First-principles data

Mn5Co [Amm2] by LDA => DOS near E_F (about ±0.2 eV) 1.214 states/eV per atom
tetragonal Co₂InNb₂ [P4/mbm], +3% [100] uniaxial strain by PBEsol => DOS near E_F (about ±0.2 eV) 0.769 states/eV per atom, strain energy per atom 6.325 meV atom⁻¹, applied uniaxial stress (σ > 0 for tension) 4.287 GPa
delafossite CoO₂Pd, uniaxially strained by +2% along [0001], zero transverse strain by HSE06 => DOS near E_F (about ±0.2 eV) 0.082 states/eV per atom, strain energy per atom 7.864 meV atom⁻¹, applied uniaxial stress (σ > 0 for tension) 12.12 GPa
orthorhombic TaTe₂ [Fmm2] by HSE12 => DOS near E_F (about ±0.2 eV) 0.675 states/eV per atom, avg. Fermi velocity v_F 3.484 10⁵ m/s
orthorhombic GaHfSb₂Zr₅ [Amm2], (001)-plane biaxial strain: -3%, cell clamped out of plane by HSE06 => DOS near E_F (about ±0.2 eV) 0.249 states/eV per atom, strain energy per atom 36.84 meV atom⁻¹, mean biaxial stress (tension positive) -9.706 GPa
tetragonal AgAl₃Co₃ [I4mm] by PBEsol => DOS near E_F (about ±0.2 eV) 0.695 states/eV per atom, electron spin polarization in an energy window around E_F -43.91 %, largest local magnetic moment (spin contribution) 1.772 μB
rhombohedral CrN₄Nb₃ [R3̄m] by LDA (remark: doubtful) => DOS near E_F (about ±0.2 eV) 0.513 states/eV per atom, largest local magnetic moment (spin contribution) 1.781 μB
theta-Al₂Cu, (100) in-plane biaxial strain of +2.4% by WC => DOS near E_F (about ±0.2 eV) 0.345 states/eV per atom
CrB-type YSi [Cmcm], +0.75% shear strain between [001] and [010] by r2SCAN => DOS near E_F (about ±0.2 eV) 0.480 states/eV per atom, avg. Fermi velocity v_F 4.712 10⁵ m/s, strain energy per atom 0.210 meV atom⁻¹, shearing stress (τ) 0.402 GPa
BaRhIrSn2 [I-4m2], -1.2% biaxial strain in the (100) plane by r2SCAN => DOS near E_F (about ±0.2 eV) 0.376 states/eV per atom, strain energy per atom 2.624 meV atom⁻¹, mean biaxial stress (tension positive) -1.470 GPa
Ti4MoRh3 [P4/mmm] by LDA => DOS near E_F (about ±0.2 eV) 0.902 states/eV per atom
monoclinic ReS₃Se₃Ti₂ [Cm] by HSE06 => DOS near E_F (about ±0.2 eV) 0.107 states/eV per atom